Calculations on hexagonal Ti-Co-Al compound TiCoAl (P6_3/mmc) with DFT-r2SCAN yield an ε2^inter(3 eV) of 20 and an ε2^inter(5 eV) of 9.7. With DFT-r2SCAN, we obtain for orthorhombic Mg-Ag-In compound Mg2Ag3In (Cmmm) a minimum Mg–Ag interatomic distance of 2.84 Å and a minimum Ag–In interatomic distance of 2.90 Å. With r2SCAN+SOC, we obtain for monoclinic C5H4O2N2 (P2_1) an energy separation of the spin-split valence bands of 0.00 meV and a conduction band spin-splitting energy of 0.00 meV. With r2SCAN+rVV10, we obtain for Rb2TeBr4F2 (C2/m) a splitting of the top two valence bands of 0.42 eV. With r2SCAN+U+rVV10, we obtain for monoclinic thallium titanium bromide Tl3TiBr6 (P2_1/c) a VBM-referenced center of mass of the occupied Br 4p partial DOS of -2.41 eV. Calculations on ScMgIn6 (P4/mmm) with DFT-r2SCAN yield a resistivity–mean free path product along the worst axis of 10.8 ×10⁻¹⁶ Ω m². Calculations on monoclinic plutonium bromide PuBr4 (C2/c) with r2SCAN+rVV10 shifted to the HSE06 gap yield a RI at 589 nm (vibration direction 30° from a) of 2.11, a refractive index along the b axis at 589 nm of 2.22 and a refractive index n for 589 nm light polarised at 30° to the c axis of 2.41. With DFT-r2SCAN, we obtain for orthorhombic LiPaGeS4 (Imma) a V/N of 24 Å3/atom. With DFT-r2SCAN, we obtain for tetragonal lanthanum niobium iridium silicide La2NbIr4Si3 (P-4m2) a μ_0M_s of 0.021 T and a P(EF) of 5 %. Calculations on tetragonal rhodium palladium indium carbide Rh4Pd2In2C (P4/mmm) with DFT-r2SCAN yield a resistivity–mean free path product along the worst axis of 13.1 ×10⁻¹⁶ Ω m². Calculations on orthorhombic Mg-Pt-In compound Mg2Pt5In (Pbam) with DFT-r2SCAN yield a resistivity–mean free path product along the worst axis of 20.9 ×10⁻¹⁶ Ω m². Calculations on monoclinic BaGe3Se4 (Pm) with r2SCAN+rVV10 yield a V/N of 26 Å3/atom. Calculations on CaBiCr2O8 (F222) with r2SCAN+U yield a single-crystal elastic constant C44 of 63.3 GPa, a single-crystal elastic constant C55 of 36.3 GPa and a single-crystal elastic constant C66 of 34.5 GPa. Calculations on AuTeSe (P3m1) with r2SCAN+rVV10 yield an occupation n_4p per Se atom of 4.4 and a DOS-weighted average of E − EF over occupied Se 4p states of -3.63 eV. With DFT-r2SCAN, we obtain for MgCuAs (Pnma) a minimum Cu–As interatomic distance of 2.51 Å and a minimum Mg–As interatomic distance of 2.66 Å. With r2SCAN+U, we obtain for tetragonal Ba3Mn2O5F2 (I4/mmm) a V/N of 15 Å3/atom. Calculations on trigonal Tl3Sc(AsO4)2 (P-3m1) with DFT-r2SCAN yield a mean Bader charge on thallium atoms of 0.80 e, a mean Bader charge on scandium atoms of 2.21 e, a mean Bader charge on arsenic atoms of 2.82 e and a mean Bader charge on oxygen atoms of -1.28 e. Calculations on monoclinic ZnNiGe2O6 (C2/c) with r2SCAN+U yield a V/N of 11 Å3/atom. Calculations on tetragonal Pd-Ag-Sn compound Pd6AgSn (P4/mmm) with DFT-r2SCAN yield a L* value of 82, a CIELAB a* of 0.00, a b* value of 4 and a C* value in CIELAB color space of 4. With r2SCAN+rVV10, we obtain for triclinic C11H12Cl2N2OS (P-1) a V/N of 11 Å3/atom. With DFT-r2SCAN, we obtain for CaNi2Si (P63/mmc) a Ni NQCC (absolute value) of 15.2 MHz, a Ni NQR frequency ν_NQR (highest line) of 7.62 MHz, an electric field gradient (EFG) Vzz at silicon nuclei of 5.77 ×10²¹ V/m² and a Si quadrupolar asymmetry parameter ηQ of 0.00. With r2SCAN+rVV10, we obtain for Rb3K2InCl6 (C2/m) an In NQCC (absolute value) of 11.8 MHz and an In NQR frequency ν_NQR (highest line) of 1.89 MHz. Calculations on orthorhombic Pt-Hf-Sn compound Pt2HfSn (Cmcm) with DFT-r2SCAN yield an unscreened plasma frequency of 4.23 eV, a Fermi velocity vF (rms) of 5.59 ×10⁵ m/s, a product of resistivity and mean free path of 16.3 ×10⁻¹⁶ Ω m², a minimum plasma frequency of 3.51 eV, a maximum plasma frequency of 5.33 eV and a best-axis ρλ of 10.5 ×10⁻¹⁶ Ω m². Calculations on monoclinic TlLaP2S6 (P2_1/c) with r2SCAN+rVV10 yield a formation energy of -1.0 eV per atom.